Calculated properties

Crystal  System  Functional  Remark  Result
CH<sub>3</sub>CH<sub>2</sub>C adsorbed on the Si-terminated Mo<sub>5</sub>Si<sub>3</sub>(110) surface  -  optB88-vdW//rev-vdW-DF2  the same calculation in rev-vdW-DF2 missed its lab check  formation energy (against CH4(g) and H2(g)) 1.86 eV
oxygen vacancy near the interface between Al<sub>2</sub>O<sub>3</sub> and Ga-terminated GaAs(001)  4.7 Å into the amorphous Al2O3 from interface 2, the lower cation-terminated (001) face of GaAs against Al2O3, at a site bonded to 4 Al, Fermi level at the VBM of GaAs, against O2 molecules  HISS  one site in one model; not checked against measurements  formation energy (charge +1) 5.89 eV; formation energy (charge 0) 7.14 eV
CH<sub>3</sub>CH<sub>2</sub>O adsorbed on CO-precovered Ir(111) with 7.8 CO per nm²  1.03 nm² surface supercell  optB88-vdW//rev-vdW-DF2  the same calculation in rev-vdW-DF2 missed its lab check on clean surfaces  formation energy (against CH4(g), H2O(g) and H2(g)) 1.57 eV; change in adsorption energy from the clean surface (positive if weaker) 0.17 eV
interstitial O near the SiO<sub>2</sub>/Si<sub>0.75</sub>Ge<sub>0.25</sub>(110) interface, with the Si<sub>0.75</sub>Ge<sub>0.25</sub> strained to Si  0.3 Å into the Si0.75Ge0.25 from interface 1, bonded to 2 Si at charge 0, bonded to 2 Si at charge -2, Fermi level at the VBM of Si0.75Ge0.25, against O2 molecules  DFT (r2SCAN)  one site in one model; not checked against measurements  formation energy (charge 0) -4.01 eV; formation energy (charge -2) 0.28 eV
SiF<sub>3</sub>/WSi<sub>2</sub>(112) adsorption system (tetragonal phase, Si-terminated, 14.5 Si/nm² preadsorbed)  1.24 nm² surface supercell  r²SCAN+rVV10//rev-vdW-DF2  the same calculation in rev-vdW-DF2 missed its lab check on clean surfaces; an adsorbed state may be short-lived; the search may have missed a lower arrangement of the layer  formation energy (against HF(g), SiH4(g) and H2(g)) -5.04 eV; change in adsorption energy from the clean surface (positive if weaker) -0.06 eV
Al(CH3)2Cl2 adsorbed on Al/Cu-terminated θ-CuAl2(101)  -  optB88-vdW//rev-vdW-DF2  the same calculation in rev-vdW-DF2 missed its lab check  formation energy (against Al(s), CH4(g), HCl(g) and H2(g)) -2.67 eV
interstitial O near the HfSiO<sub>4</sub>/Si(001) interface  0.7 Å into the Si from interface 2, the lower (001) face of Si against HfSiO4, bonded to 2 Si at charge 0, Fermi level at the VBM of Si, against O2 molecules  hybrid DFT (HSE06)  one site in one model; not checked against measurements  formation energy (charge 0) -3.63 eV
interstitial O near the interface of amorphous HfO2 on amorphous InGa3Zn2O8  3.1 Å into the amorphous HfO2 from interface 1, bonded to 1 Hf + 2 O at charge +2, bonded to 4 Hf at charge -2, Fermi level at the VBM of amorphous InGa3Zn2O8, against O2 molecules  HISS  one site in one model; includes a wider rearrangement of the stack; the defect moves or rebonds away from this site; not converged with the cell's size; its depth differs with its charge; not checked against measurements  formation energy (charge -2) 6.01 eV
V_Ga near the Al<sub>2</sub>O<sub>3</sub>/In<sub>0.5</sub>Ga<sub>0.5</sub>As(001) interface with As termination  2.4 Å into the In0.5Ga0.5As from interface 2, the lower As-terminated (001) face of In0.5Ga0.5As against Al2O3, at a site bonded to 4 As, Fermi level at the VBM of In0.5Ga0.5As, against α-Ga  DFT (r2SCAN)  one site in one model; the defect moves or rebonds away from this site; not checked against measurements  formation energy (charge +1) 1.40 eV; formation energy (charge 0) 2.24 eV
near-interface H interstitial in the o-HfO<sub>2</sub>(100)/a-SiO<sub>2</sub> stack  3.5 Å into the orthorhombic HfO2 from interface 1, bonded to 1 O at charge +1, bonded to 3 Hf at charge -1, Fermi level at the VBM of orthorhombic HfO2, against H2 molecules  HISS  one site in one model; not checked against measurements  formation energy (charge +1) -3.31 eV; formation energy (charge -1) 6.01 eV
CF<sub>2</sub>C(O)CC(CF<sub>2</sub>)O adsorbed on Al/Cu-terminated η2-CuAl(001) (axes b < c < a)  -  rev-vdW-DF2  this method missed its lab check  formation energy (against H2O(g), CH4(g), HF(g) and H2(g)) 8.25 eV
O vacancy near the a-Al<sub>2</sub>O<sub>3</sub>/SnO(001) interface  2.8 Å into the SnO from interface 2, at a site bonded to 4 Sn, Fermi level at the VBM of SnO, against O2 molecules  HISS  one site in one model; not converged with the cell's size; not checked against measurements  formation energy (charge +2) 4.43 eV